DFT results

Compound & Symmetry & Method & Specific surface energy [J m⁻²] \\
\hline
As$_4$Mg$_3$Pd$_7$ (0 1 0) & C2/m & r²SCAN & 0.87 \\